DFT results

Q: What does r2SCAN+rVV10 give for C20H18I4N4O2 (space group #2)?
A: The conduction-band effective mass is 0.14 m0.